DFT results

AM05 predicts that Sc2AuAl3 (space group Pmm2, #25) has an electronic density of states near the Fermi level (within about 0.2 eV) of 0.582 states/eV per atom.

SevenNet-0 (machine-learned potential) gives B7PSb6 (space group I-4m2, #119) an elastic constant C44 of 62.10 GPa, a ν_VRH of 0.328, an empirical-model Hv of 6.894 GPa, a longitudinal wave speed c_L in a polycrystal of 5.584 km s⁻¹, a polycrystalline shear wave velocity of 2.826 km s⁻¹ and a Debye temperature (elastic) of 364.2 K.

r2SCAN meta-GGA gives Rh3PtAl4 (space group P4/mmm) a volume per atom of 13.5 Å^3/atom.

DFT-LDA predicts that PdGaIn4 (space group P4/mmm, #123) (remark: doubtful: it includes the strain energy of another functional's geometry) has an enthalpy of formation of -0.22 eV per atom.

r2SCAN meta-GGA predicts that VMo3Cu4Al4 (space group I4mm, #107) (at 4 GPa) has a volume per atom of 13.5 Å^3/atom.

HSE06 hybrid DFT gives HfZnNiAl (space group F-43m, #216) (remark: doubtful: it includes the strain energy of another functional's geometry) an enthalpy of formation of -0.42 eV per atom.

r2SCAN meta-GGA predicts that AlPS2Se2 (space group C2, #5) has a lowest zone-center optical phonon frequency (negative if imaginary) of 65.57 1/cm, an isotropic average of the lattice thermal conductivity tensor at 300 K of 5.103 W m-1 K-1 and a mean κ_lat of the monoisotopic crystal at T = 300 K of 5.228 W m-1 K-1.

r2SCAN meta-GGA predicts that Ti2Ni5Pd (space group C222) has an electronic density of states near the Fermi level (within about 0.4 eV) of 0.890 states/eV per atom, a max. Γ phonon freq. (computed cell) of 277.9 1/cm and a formation energy referenced to the I4/mmm phases of TiPd3 and TiNi3 of 31.59 meV/atom.